freestanding (111)-oriented nonpolar Pbcn Hf0.5Zr0.5O2 thin film with a thickness of 5 cation layers, Miller indices referred to a 4.9 × 5.7 × 5.2 Å cell, alternating Hf and Zr planes, 2 O replaced by NH per 48 Å² cell on each surface by one-shot HSE06 on r2SCAN+rVV10 orbitals and geometries (remark: not checked against measurements; the bare film is only metastable; it may have no barrier to the lower form; sensitive to the arrangement of H; only metastable) => change in ionisation energy from the bare film (from the bulk band edge, mean of both faces) -0.67 eV
polar orthorhombic (Pca21) ZrO2 with In on 6.25% of the cation sites and compensating vacancies on 1.56% of the O sites, (001)-oriented film at +2% biaxial strain, single Zr30In2O63 special quasirandom structure, lowest unconstrained polarization-switching path found for 32 formula units by PBEsol (remark: not checked against measurements; the path passes a structure below both polar states; the saddle is unconfirmed) => switching barrier 6.0 meV per formula unit
clean monoclinic HfO2(-111) surface, band of the umbrella of CH3 bonded to Si (3 modes per cell) at the reacting site after the step SiMe3Cl → SiMe3* + Cl*, 1.3 nm² supercell by r2SCAN+rVV10 (remark: such values missed their lab check in r2SCAN+rVV10; the product may have lower forms) => harmonic wavenumber of the band's lowest mode 1256 cm-1, harmonic wavenumber of the band's highest mode 1272 cm-1, harmonic wavenumber (as seen by a field normal to the surface) 1268 cm-1, harmonic wavenumber (as seen by a field parallel to the surface) 1261 cm-1
α-Al2O3 (R-3c, #167), N–F complex (NO–FO), charge +1, spin 1/2, about C1 symmetry, nucleus: O with 4 Al at 1.85 to 2.02 Å, 2.64 Å from the atom with the most spin by PBEsol on HSE06 geometries => isotropic ¹⁷O hyperfine coupling a -10.4 MHz, axial ¹⁷O hyperfine coupling b (A∥ = a + 2b) -8.44 MHz, quadrupole coupling eQVzz/h of ¹⁷O 2.32 MHz, net spin on the atom (in its Voronoi cell) 0.051 electrons
Si(111), with one H on each top Si atom, then modified (H replaced by I: 5.2 per nm²), recoil ejection of I from the surface, kick along the outward normal to the I atom, which has 1 I-Si bond to the surface and is outermost, 1.15 nm² cell at 0 K, one trajectory after a recoil of 3.7 eV by r2SCAN molecular dynamics => kinetic energy of the I along the normal (at 22.79 fs) 3.02 eV, kinetic energy of the I along the normal (at 49.19 fs) 2.04 eV, kinetic energy of the I along the normal (at 79.99 fs) 1.18 eV, kinetic energy of the I along the normal (at 123.99 fs) 0.62 eV, kinetic energy of the I along the normal (at 183.39 fs) 0.39 eV
vitreous InGaZnO4, reaction In-O + NH3 → In-NH2 + H-O of one molecule with one In-O bond, at one 2.27 Å bond picked for a low product, with the attacked In bonded to 5 O, and the leaving O to 1 Ga, 2 Zn and 1 In at angles of 90°, 95° and 118° to the bond by transition-state theory on r2SCAN+rVV10 (remark: not checked against measurements; a learned potential made the glass; other bonds change too; includes the molecule's move from another atom, where it may react more easily; the attacked bond doesn't fully break; no tunnelling or back reaction) => log10 of the prefactor in s⁻¹ (including the zero-point term, 25 °C) 14.6, log10 of the prefactor in s⁻¹ (including the zero-point term, 400 °C) 13.6, log10 of the prefactor in s⁻¹ (including the zero-point term, 900 °C) 13.3
the aqueous cleavage of the Si-O bond of Si(CH2Cl)(CH3)2-OSiH3 (a cluster model of a silylated oxide or low-k film) by acid hydrolysis with H3O⁺, 3 further explicit waters, etchant at 1 mol/L, direct path with no adduct by ωB97M-V/C-PCM//B3LYP-D4 (remark: this method missed its lab check; probably too high, as the hydronium must stay beside the bond) => Gibbs energy of the reactant complex relative to the separated reactants (25 °C) 45.2 kJ/mol, Gibbs energy of the transition state relative to the separated reactants (Si-O forms, Si-O breaks and H transfer, 25 °C) 102.8 kJ/mol, Gibbs energy of the product complex relative to the separated reactants (25 °C) 54.6 kJ/mol
monolayer SnSe2 on a polar monolayer of α-In2Se3-type Ga2Se3, 1×1 on 1×1 cells, the polar layer strained to fit, as the polar layer's dipole switches from away from SnSe2 to toward it by optB86b-vdW (remark: not checked against measurements; rough, as the gap is nearly or fully closed) => change in the electrostatic potential step (vacuum above minus below) 1.902 V
Ge(100)-(2×1), with one Cl on each dimer atom, one impact of a neutral 25 eV Ar atom, incident along the normal, aimed at a point 0.1 Å from the highest atom, which is Cl, on a line that passes 0.10 Å from Cl 2.0 Å above the top and 0.69 Å from Ge at the top, slab at 0 K by r2SCAN molecular dynamics (remark: not checked against measurements; not converged with the k-mesh; one trajectory, not a mean) => number of the slab's bonds left broken (between the atoms that remain, after relaxing) 6, number of new bonds in the slab (between the atoms that remain, after relaxing) 5
the aqueous cleavage of the Si-O bond of Si(OH)3-OH by HF, 4 further explicit waters, etchant at 1 mol/L, associative path by ωB97M-V/C-PCM//B3LYP-D4 (remark: this method missed its lab check) => Gibbs energy of the reactant complex relative to the separated reactants (25 °C) 19.7 kJ/mol, Gibbs energy of the first transition state relative to the separated reactants (Si-F forms, 25 °C) 68.0 kJ/mol, Gibbs energy of the first intermediate relative to the separated reactants (adduct, 25 °C) 37.8 kJ/mol, Gibbs energy of the second intermediate relative to the separated reactants (adduct, 25 °C) 17.6 kJ/mol, Gibbs energy of the third transition state relative to the separated reactants (Si-O breaks, 25 °C) 24.1 kJ/mol, Gibbs energy of the product complex relative to the separated reactants (25 °C) -6.0 kJ/mol
amorphous Ga-Zn-O with Ga:Zn = 1:5, O atom (neighbours Zn at 1.82 Å (which has 3 O), Zn at 1.94 Å (4 O), Zn at 1.94 Å (4 O); 3.07 Å from the defect) at an O vacancy with one H 2.4 Å away (charge 0; as H on metal; the missing O was bonded to 1 Ga and 3 Zn; the metals nearest to the vacant site are Ga at 1.7 Å, Zn at 2.1 Å, Zn at 2.1 Å, Zn at 2.5 Å and Ga at 3.2 Å) by r²SCAN (remark: a learned potential made the glass; this form is never the stable one in HSE06) => net s spin on the atom (in its PAW sphere) 0.004 electrons, net p spin on the atom (in its PAW sphere) 0.050 electrons
a shorted capacitor of wurtzite Al0.67Sc0.33N (0001) between Ti-ended TiN(111) electrodes, 8 cation planes thick, ordered alloy with zigzag chains of the rarer cation, rock-salt TiN strained to fit the film, abrupt single-domain model, with Pt in place of the metal of the electrode's first plane at its top interface, polarized toward the top interface by RPBE on r2SCAN+rVV10 geometries (remark: not checked against measurements; the electrode is strained by up to 5.6%; an electrode reconstructed) => out-of-plane electric field in the film (negative if it opposes the polarization) 8.6 MV/cm
bare, unpassivated (100) TiN, N atom (in C4H10N; bonded to 2 C, and to Ti of the surface) of the adsorbed product of the step Ta(NtBu)(NEt2)3 → Ta(NtBu)(NEt2)2* + NEt2*, 0.86 nm⁻² coverage by PBEsol ΔSCF on r2SCAN+rVV10 geometries (remark: its lab check passed, but had no case like this; the product may have lower forms; the hole is probably overscreened in this small cell) => core-level N 1s binding energy (from the Fermi level, calibrated to one measured line) 397.94 eV, core-level N 1s binding-energy shift (relative to the substrate's own line) 0.50 eV
WSi2 (I4/mmm, #139), substitutional Os impurity at the Si site (OsSi) by r²SCAN (remark: not checked against measurements; may not be converged with the cell's size) => solution energy (against bulk Os and bulk Si) 3.82 eV
intermediate structure of the gas-phase ligand exchange VCl4 + Al(N(CH3)2)3 ⟶ V(N(CH3)2)Cl3 + Al(N(CH3)2)2Cl, doublet, with both the old and the new bonds, off the path by PW6B95-D3(BJ)//ωB97X-D3(BJ) (remark: not checked against measurements) => enthalpy at 298 K relative to the separated reactants -142.6 kJ/mol
aqueous cleavage of the Si-Si bond of Si(OH)2-Si on an edge of a ten-atom cage cut from silicon and capped with H, as on a (100) face (a cluster model of silicon) by acid hydrolysis with H3O⁺, with 3 extra water molecules treated explicitly, 1 mol L⁻¹ etchant, direct pathway involving no adduct by r2SCAN-D4/SMD//B3LYP-D4 (remark: this method missed its lab check; the change with temperature is unreliable; probably too high, as the hydronium must stay beside the bond) => log10 of the Eyring rate per bond in s⁻¹ (80 °C, 1 mol/L of etchant) -6.2, log10 of the Eyring rate per bond in s⁻¹ (160 °C, 1 mol/L of etchant) -4.8
reaction Al(EtCp)(CH3)* → Al(EtCp)* + CH3* on Al/Ru-terminated RuAl(110) by harmonic transition-state theory on optB88-vdW//rev-vdW-DF2 (remark: the same calculation in rev-vdW-DF2 missed its lab check on barriers) => log10 of the backward rate constant in s⁻¹ (300 °C, per site at unit coverages) 8.7
low quartz (SiO2), vacancy–C complex (VO–CSi), M_tot = 1 μ_B at q = +1, M_tot = 0 μ_B at q = 0, metastable state at q = +1 by r²SCAN (remark: one charge is never the lowest (negative U); one vibration describes it poorly; from an extrapolated curve; such barriers missed their lab check, and real ones can be far lower) => classical capture barrier from the configuration-coordinate curves (hole capture at charge 0) 0.09 eV, Marcus capture barrier (hole capture at charge 0) 0.03 eV
amorphous In-Ga oxide (In:Ga = 1:2), In atom (with a share of the trapped electrons; neighbours O at 2.19, 2.19, 2.27, 2.36 and 2.40 Å; nearest metal Ga at 2.74 Å; 2.23 Å from the defect) at an O vacancy holding one H (charge -1; as H on metal; the missing O was bonded to 1 In and 2 Ga; nearest metals Ga at 1.7 Å, Ga at 1.9 Å, In at 2.2 Å, In at 3.2 Å and Ga at 3.5 Å) by r²SCAN (remark: not checked against measurements; a learned potential made the glass; the structure isn't a minimum in HSE06; metals trap two of the electrons, and in HSE06 such forms are almost never as stable as charge +1; without the cell's charged background, about 0.2 eV higher per unit of positive charge; with the core hole its sign may differ) => initial-state In 1s binding-energy shift (relative to its element's mean in the defect-free film) -0.04 eV, initial-state In 1s binding-energy shift (relative to the same atom without the defect) 0.24 eV
the reaction Ru(PhEt)(chd)* → Ru(PhEt)* + chd* on Ru(10-11), PhEt: ethylbenzene, chd: 1,3-cyclohexadiene by harmonic transition-state theory on rev-vdW-DF2 (remark: this method missed its lab check on barriers; only an estimate, as no saddle converged) => log10 of the backward rate constant in s⁻¹ (300 °C, per site at unit coverages) -32.9, log10 of the reaction probability per collision from the gas (300 °C) -6.4
C-type La2O3, F in an interstitial position (F_i) by HSE06 (remark: a lower state may be missing; the guest may have taken a host atom's site; this method missed its lab check) => highest stable charge 1 e
aqueous cleavage of the Ga-O bond of Ga(OH)2(H2O)-OIn(OH)2(H2O) (a cluster model of an oxide of In, Ga, Zn or Sn, such as IGZO or ITO) by HF2⁻, 3 additional explicit H₂O, etchant at 1 mol L⁻¹, path starting with binding of the new group at the metal center by ωB97M-V/SMD//B3LYP-D4 (remark: this method missed its lab check; rough, as its top isn't a saddle; the metal has fewer neighbors than in many solids, so may react far more easily than its film; the metal may hold too few waters; ωB97M-V's barriers on metals are below measured ones; forms with a further bridge, which can be much lower, were left out) => gas-phase electronic part of the Gibbs energy barrier at 25 °C 28.3 kJ/mol, continuum solvation part of the Gibbs energy barrier at 25 °C 16.3 kJ/mol, zero-point part of the Gibbs energy barrier at 25 °C -3.1 kJ/mol, thermal enthalpy part of the Gibbs energy barrier at 25 °C 0.3 kJ/mol
product complex of the gas-phase reaction Ru(cyclo[CHCHCHCHN])(EtCp) + Si(OH)3(Si(OH)3) → Ru(Si(OH)3)(EtCp) + Si(OH)3(cyclo[NCHCHCHCH]), singlet; second reactant: a molecular model of an oxygen vacancy, which is an Si-Si bond; surface modeled: silica by ωB97X-D3(BJ) => Si-N distance (bond that the reaction forms) 1.77 Å, Si-N Mayer bond order (bond that the reaction forms) 0.90
amorphous In-Ga-O with In:Ga = 2:1, In atom (neighbours O at 2.08, 2.18, 2.19, 2.21 and 2.27 Å; H at 1.91 Å; nearest metal Ga at 3.11 Å; 1.91 Å from the defect) at an O vacancy holding two H (charge 0; as two H on metals; the missing O was bonded to 4 In; nearest metals In at 2.2 Å, In at 2.2 Å, In at 2.3 Å, In at 2.4 Å and Ga at 3.7 Å) by LAK ΔSCF on r2SCAN geometries (remark: not checked against measurements; a learned potential made the glass) => core-level In 3d binding-energy shift (relative to its element's mean in the defect-free film) -0.17 eV
amorphous In-Zn-O with In:Zn = 5:1, O atom (bonded to 2 In and 2 Zn; 3.59 Å from the defect) at interstitial H (charge +1; as a hydroxyl; nearest metals Zn at 2.5 Å, In at 2.6 Å, In at 2.7 Å, In at 2.9 Å and In at 3.1 Å) by LAK on r2SCAN geometries (remark: such values missed their lab check; a learned potential made the glass) => quadrupole coupling C_Q of ¹⁷O 2.37 MHz
yttrium and vanadium co-doped HfO2, monoclinic P21/c polymorph, 6.25% and 6.25% of cation sites respectively, zero pressure, one Hf28Y2V2O64 SQS by r2SCAN+rVV10 => effective coordination number of O 3.2, mean bond length of O 2.095 Å
MoO2Br2/AlH3(N(CH3)3) thermal ALD process for Mo on Mo(110), doses: 10 Pa for 2 s then 100 Pa for 10 s, with 5 s purges by a mean-field microkinetic model on rev-vdW-DF2 (worse than guessing on published processes) (remark: this model missed its lab check; saturation is unsure, as dense layers rebuild the surface; the cycles deposit an excess of the co-reactant's metal, with solid Al2O3 favoured; the co-reactant alone keeps depositing its own metal; not yet steady) => net Mo growth per cycle (400 °C) 0.00 atoms/nm²
ZrO2 (polar orthorhombic, No. 29) doped with Si and Ti on 3.12% and 3.12% of the cation sites respectively, zero stress, single Zr30SiTiO64 SQS, homogeneous polarization switching via the tetragonal phase by PBEsol (remark: not checked against measurements; the polar phase is strongly distorted) => switching barrier 19.2 meV per formula unit, energy of the reversed state relative to the start, with the dopants left in place 4.0 meV per formula unit, spontaneous polarization (half the charge switched along c) 42.8 μC/cm²
HfB2 (P6/mmm, #191), substitutional Re impurity at the Hf site (ReHf) by PBEsol on r2SCAN geometries (remark: not checked against measurements; may not be converged with the cell's size) => solution energy (against bulk Re and bulk Hf) 4.02 eV
CaF2 (Fm-3m, #225), substitutional O impurity at the F site (OF), net magnetization 0 μB (q = +1), 1 μB (q = 0) by HISS (remark: a lower electronic state was found; one vibration describes it poorly; the carrier changes its orbital on the way; such barriers missed their lab check, and real ones can be far lower) => Marcus capture barrier (electron capture at charge +1) 0.41 eV, Marcus capture barrier (hole capture at charge 0) 0.25 eV
TiI4 adsorbed on Al-terminated γ-TiAl(110) precovered with 6.6 C2H5 per nm², 1.37 nm² surface supercell by rev-vdW-DF2 (remark: the surface itself rearranges; the program warned about an electronic state; may include a further rebuilding of the surface) => net Bader charge on the adsorbate -0.12 e, work function change on adsorption 0.54 eV, highest harmonic wavenumber of the adsorbate 318 cm-1
rutile SnO2 (P42/mnm, #136), N–In complex (NO–InSn), q = +3, point group C1 by r²SCAN => mean distance from N to 2 O neighbours (for the defect's N) 1.361 Å, net spin moment 1 μB